Calculated properties

bare AlN(101̄0) surface, surface Al atom (bonded to 3 N, and to Cl of the adsorbate; level with the adsorbate-free surface's top heavy atom) beside reacted MoO2Cl2 (split into ClMoO2 (on Al and N) and Cl (on Al)), coverage 1.08 per nm² by r²SCAN+rVV10 (remark: other products may be lower) => shortest Al–N bond length 1.84 Å, longest Al–N bond length 1.92 Å, substrate–adsorbate bond distance d(Al–Cl) 2.20 Å